Computed values

| crystal | space group | functional | first-neighbor distance r(Cr–S) [angstrom] | first-neighbor distance r(K–S) [angstrom] |
|---|---|---|---|---|
| CrK4S4 | No. 137 | r²SCAN+rVV10 | 2.19 | 3.20 |